Calculated properties

| Compound | Symmetry | Case | Method | Remark | Result |
|---|---|---|---|---|---|
| FrYSe2 | R-3m | - | r2SCAN meta-GGA | - | average electron effective mass 0.47 mₑ |
| Cs2TaNbO6 | R3m | - | DFT (PBEsol) | - | εs 16.0 |
| PoSe2 | C2/m | - | HSE06+D3(BJ) | doubtful | orientationally averaged effective hole mass (harmonic average) 0.234 mₑ |
| InGaB2N4 | Amm2 | +3.6% uniaxial strain along [010], other dimensions held | r2SCAN meta-GGA | without LO-TO splitting | highest Γ-point phonon frequency 921 cm^-1 |
| gallium tantalate | Cmmm, #65 | - | DFT-LDA | - | lowest Γ-point phonon frequency excluding acoustic modes (imaginary reported as negative) 105.1 cm^-1 |
| ScCd₃AlO₆ | R3m, #160 | under 8 GPa pressure | HSE06 hybrid DFT | - | relative volume variation -5.087 % |
| La₂RhGe | Amm2, #38 | - | HISS | - | D(E) averaged from about 0.2 eV below to about 0.2 eV above EF 0.642 states/eV per atom; Fermi velocity averaged over the Fermi surface 3.607 10⁵ m/s |
| Al₂NP | P3m1, #156 | +1.6% equibiaxial strain in (11-20) | r2SCAN meta-GGA | - | average volume per atom 15.3 A^3/atom |
| In₂Ga₂N₃As | Pmm2, #25 | +3.6% equibiaxial strain in (010) | HSE03 | - | calculated electronic band gap 0.00 eV |
| SrPtZn2Si | I4mm | - | DFT (PBEsol) | - | bulk modulus B0 87 GPa |
| Ge6S2Te3Se | Cm | - | HSE06 hybrid DFT | doubtful: it relaxed to a cell whose proportions differ from the given one's by over 8% | calculated electronic band gap 0.70 eV |
| Pd2PtSn | P4/mmm | - | SevenNet-0 (machine-learned potential) | - | maximum phonon frequency at Γ (simulation cell) 168.3 cm^-1; mixing energy relative to Pt₃Sn and Pd₃Sn in the Pm-3m structure -18.12 meV atom⁻¹ |
| Ce2Ru2Zn | Immm | on the lattice of La2Ru2Zn | r2SCAN meta-GGA | - | avg. NN distance rNN 2.745 Å; average distance from the Ce site to its 15 nearest neighbors 3.341 Å |
| Nb₅VAl₂ | I4/mmm, #139 | - | r2SCAN+rVV10 | - | average volume per atom 16.8 A^3/atom |
| Fe₅SiAs | P4/mmm, #123 | - | LDA (VWN) | - | D(E) averaged from about 0.2 eV below to about 0.2 eV above EF 1.282 states/eV per atom; spin polarisation of the electronic states near the Fermi level -53.73 %; maximum local spin moment 2.212 Bohr magnetons |
| Y₃CuO₆ | P2/m, #10 | - | SevenNet-0 (machine-learned potential) | - | average volume per atom 13.0 A^3/atom |
| RbY₂TlS₄ | P-6m2, #187 | - | r2SCAN meta-GGA | - | calculated electronic band gap 2.40 eV |
| SrCaS2 | R-3m | - | MACE-MPA-0 (machine-learned potential) | without LO-TO splitting | highest Γ-point phonon frequency 242 cm^-1 |
| TiNbAl₆ | Cmmm, #65 | - | r2SCAN meta-GGA | - | D(E) averaged from about 0.2 eV below to about 0.2 eV above EF 0.297 states/eV per atom |
| Zr2TiPt3GeSi2 | Imm2 | +1.5% shear strain between [010] and [001] | DFT (PBEsol) | - | strain energy Es 1.036 meV atom⁻¹; shear stress component 1.218 GPa |
| In₂Ti₂O₇ | C2/m, #12 | -1% equibiaxial strain in (001) | mBJ | - | calculated electronic band gap 4.44 eV |
| LuRuZn₂ | I4/mmm, #139 | - | DFT (PBEsol) | - | ρ0λ averaged over transport directions 12.91 10⁻¹⁶ Ω m²; resistivity–mean free path product in the basal plane 12.60 10⁻¹⁶ Ω m²; bulk resistivity × MFP, c direction 13.59 10⁻¹⁶ Ω m²; Hill-averaged Poisson ratio 0.349; isotropic aggregate VP 4.187 km s⁻¹; shear sound speed (polycrystalline) 2.015 km s⁻¹ |
| InGa5B2Sb8 | R3m | - | MACE-MPA-0 (machine-learned potential) | without LO-TO splitting | highest Γ-point phonon frequency 474 cm^-1 |
| ordered AlAs₀.₈Sb₀.₂ | R3m, #160 | - | r2SCAN+D3(BJ) | - | average volume per atom 23.8 A^3/atom |
| wurtz-stannite copper zinc silicon sulfide | - | uniaxially strained by +2.25% along [001] | PET-MAD-S 1.6 (machine-learned potential) | - | strain energy Es 3.961 meV atom⁻¹; σ (uniaxial, tension positive) 3.127 GPa |
| PtNi₅ | P-6m2, #187 | - | revTPSS | - | D(E) averaged from about 0.2 eV below to about 0.2 eV above EF 1.923 states/eV per atom; spin polarisation of the electronic states near the Fermi level -81.64 %; maximum local spin moment 0.739 Bohr magnetons |
| MgScNS | P4/mmm, #123 | - | r2SCAN meta-GGA | - | average volume per atom 14.3 A^3/atom |
| Sb₂Se₂Te | R-3m, #166 | uniaxial ε_[11-20] = -3%, ε⊥ = 0 | r2SCAN+D3(BJ) | - | strain energy Es 7.329 meV atom⁻¹; σ (uniaxial, tension positive) -2.801 GPa |
| ordered Ba₀.₂₅Ca₀.₇₅S | P4/mmm, #123 | under 2 GPa pressure | vdW-DF2 | - | average volume per atom 26.7 A^3/atom |
| NaLaSe2 | P-3m1 | - | DFT (PBEsol) | without LO-TO splitting | highest Γ-point phonon frequency 201 cm^-1 |
| BeCdSnSiP₄ | I-4, #82 | - | HISS | - | calculated minimum direct band gap 2.412 eV |
| Hf3TiS8 | C2/m | - | DFT (PBEsol) | - | bulk modulus B0 68 GPa |